First-principles data

- transition state for the gas-phase addition reaction MoO2I2 + NH3 → MoO(NH2)(OH)I2, singlet path: ωB97X-D3(BJ) H-N distance (breaking bond) 1.43 Å, H-N Mayer bond order (breaking bond) 0.29, Mo-N distance (forming bond) 2.16 Å, Mo-N Mayer bond order (forming bond) 0.81, H-O distance (forming bond) 1.11 Å, H-O Mayer bond order (forming bond) 0.61
- gas-phase reaction C6H5NH2 + SiCl(OSiH3)3 → HCl + Si(OSiH3)3(NHC6H5), second reactant: a molecular model of a chloride; surface modeled: silica: ωB97X-D3(BJ) H-N distance (reacting bond in the first reactant) 1.01 Å, H-N Mayer bond order (reacting bond in the first reactant) 0.98, Si-Cl distance (reacting bond in the second reactant) 2.06 Å, Si-Cl Mayer bond order (reacting bond in the second reactant) 1.12, Hirshfeld charge on the Si at the reaction site in the second reactant 0.57 e